Computed values

When a nearest-neighbor Mg_B–N_B pair in hexagonal BN (q = 0, S = 1/2, approximately C1 symmetry, experimental lattice) is calculated with HSE06 hybrid DFT, the net spin on all the B atoms is 0.12 electrons, the net spin on all the Mg atoms is 0.01 electrons and the net spin on all the N atoms is 0.87 electrons.